1. Al2IrMn2PtRh2 in P-4m2, ordered P-4m2 structure with 67% unlike-atom pairs: r2SCAN+rVV10 cell volume per atom 13.7 Å³/atom
2. AlNb4Ti5 in P4/mmm: HSE06 (remark: doubtful: it relaxed to a cell whose proportions differ from the given one's by over 8%) cell volume per atom 17.3 Å³/atom